First-principles data

V4Nb3 [I4/mmm] by HSE06 => lowest zone-center optical phonon frequency (negative if imaginary) -54.43 1/cm